[LDA (VWN)] tetragonal ZnLi₃Ru₂Zr₆ (I4mm, no. 107): density of states within about 0.4 eV of the Fermi level = 0.929 states/eV per atom
[GGA-PBEsol] tetragonal Pd₄MnTi₃ (P4/mmm, no. 123), neutral antisite manganese on the titanium sublattice (8-fold site), simulation box of 32 atoms: density of states within about 0.4 eV of the Fermi level = 0.662 states/eV per atom, spin polarisation near the Fermi level = -3.93 %, net spin moment of the cell = 3.704 μB, largest spin moment on one atom = 3.633 μB
[GGA-PBEsol] tetragonal Al₂Cu₄Co (I4mm, no. 107), neutral antisite copper on the aluminum sublattice (site 1 of 2), simulation box of 35 atoms: density of states within about 0.4 eV of the Fermi level = 0.615 states/eV per atom, spin polarisation near the Fermi level = -46.83 %, net spin moment of the cell = 8.272 μB, largest spin moment on one atom = 1.604 μB
[MS-PBEl] Ni3Si (Pm-3m), Bi substituting for Ni, 1 in 24: density of states within about 0.4 eV of the Fermi level = 0.605 states/eV per atom
[GAM] Mn5Si3-type pentaniobium trisilicide: density of states within about 0.4 eV of the Fermi level = 0.686 states/eV per atom
[r²SCAN+SOC] monoclinic NbTa₂CN₂ (Cm, no. 8): density of states within about 0.4 eV of the Fermi level = 0.405 states/eV per atom
[r²SCAN] tetragonal Nb₄O₅ (P4₂/nmc, no. 137), copper incorporated on the niobium sublattice, 1 in every 16 substituted: density of states within about 0.4 eV of the Fermi level = 0.310 states/eV per atom
[HISS] rhombohedral Al₂VTi₄C₃ (R3m, no. 160): density of states within about 0.4 eV of the Fermi level = 0.287 states/eV per atom
[GGA-PBEsol] Sc4TiIr5 (P4/mmm), Nb substituting for Ti, 1 in 4: density of states within about 0.4 eV of the Fermi level = 0.478 states/eV per atom
[HSE] ZrTiAu6 (C2/m), neutral Ti-on-Au antisite (next to 8 Au, 2 Ti and 2 Zr), 32-atom cell: density of states within about 0.4 eV of the Fermi level = 0.536 states/eV per atom
[GGA-PBEsol] monoclinic Sn₂W₂S₇Se (Cm, no. 8), neutral antisite tin on the tungsten sublattice, simulation box of 36 atoms: density of states within about 0.4 eV of the Fermi level = 0.281 states/eV per atom
[HISS] orthorhombic SnGa₂In₉ (Pmmm, no. 47): density of states within about 0.4 eV of the Fermi level = 0.392 states/eV per atom
[HSE] monoclinic VNb₃O₈ (Pm, no. 6): density of states within about 0.4 eV of the Fermi level = 0.152 states/eV per atom, spin polarisation near the Fermi level = 45.98 %, largest spin moment on one atom = 1.915 μB
[OFR2] trigonal TaSi₂ (tantalum disilicide) (P3₁12, no. 151), titanium incorporated on the silicon sublattice, 1 in every 18 substituted: density of states within about 0.4 eV of the Fermi level = 0.331 states/eV per atom
[r²SCAN] tetragonal AlGaNi₁₄ (P4/mmm, no. 123), neutral antisite aluminum on the nickel sublattice (site 2 of 5), simulation box of 32 atoms: density of states within about 0.4 eV of the Fermi level = 0.872 states/eV per atom, spin polarisation near the Fermi level = -64.11 %, largest spin moment on one atom = 0.916 μB
[GGA-PBEsol] monoclinic AgNi₂Mg₄Li₂ (Cm, no. 8): density of states within about 0.4 eV of the Fermi level = 0.450 states/eV per atom, energy of mixing from Mg6Ni2Ag and Li6Ni2Ag in the P-3m1 structure = -25.91 meV/atom
[GGA-PBEsol] monoclinic AgNi₂Pd₃V₆ (C2/m, no. 12): density of states within about 0.4 eV of the Fermi level = 0.999 states/eV per atom, shear modulus (Hill average) = 91.41 GPa, Young's modulus (Hill average) = 239.9 GPa, highest zone-centre vibration of the computed cell = 295.8 cm⁻¹, energy of mixing from V2PdAg and V2PdNi in the P4/mmm structure = 13.65 meV/atom, Poisson's ratio (Hill average) = 0.312
[GGA-PBEsol] tetragonal FeMn₂Si (I4/mmm, no. 139) (remark: doubtful): density of states within about 0.4 eV of the Fermi level = 0.925 states/eV per atom, spin polarisation near the Fermi level = 72.99 %, largest spin moment on one atom = 2.329 μB
[HSE] trigonal IrGe₄ (P3₁21, no. 152), bismuth incorporated on the germanium sublattice (site 2 of 3), 1 in every 24 substituted: density of states within about 0.4 eV of the Fermi level = 0.153 states/eV per atom
[r²SCAN] orthorhombic Zn₃AuNi₄ (Pmma, no. 51): density of states within about 0.4 eV of the Fermi level = 0.579 states/eV per atom
[AM05] NbMn8Ru3 (P3m1): density of states within about 0.4 eV of the Fermi level = 1.166 states/eV per atom
[r²SCAN+D3(BJ)+SOC] monoclinic Pt₄Hf₃Si₄ (C2/m, no. 12), gallium incorporated on the silicon sublattice (next to 3 Hf and 6 Pt), 1 in every 12 substituted: density of states within about 0.4 eV of the Fermi level = 0.311 states/eV per atom
[OFR2] trigonal Pt₂ZrS₂Se₄ (P3m1, no. 156), arsenic incorporated on the sulfur sublattice (next to 3 Pt), 12.5% As substitution: density of states within about 0.4 eV of the Fermi level = 0.160 states/eV per atom
[HSE] CaLa2InO (P4/mmm), neutral In-on-La antisite, 30-atom cell: density of states within about 0.4 eV of the Fermi level = 0.411 states/eV per atom